Simulation summary

1. TiCo2Al2, thin film exposing the (100) face, ca. 11 Å thick, outermost aluminum exchanged for ruthenium: DFT (r2SCAN) magnetic moment 0.49 μB per atom
2. SrAg2GaSn [I4mm], neutral Ga-on-Ag antisite, 25-atom cell: vdW-DF-C09 N(E) within ~0.4 eV of EF 0.387 states/eV per atom
3. AuSbTe [C2/m, No. 12]: hybrid DFT (HSE06) (remark: doubtful: it relaxed to a cell whose proportions differ from the given one's by over 8%) mean atomic volume 28.4 Å^3/atom
4. IrCo2NiGa4(11-20) [R-3m, No. 166], slab thickness = 6.2 Å: HISS N(E) within ~0.2 eV of EF 0.249 states/eV per atom, spin polarisation of the electronic states near the Fermi level 9.70 %, maximum local spin moment 1.874 μB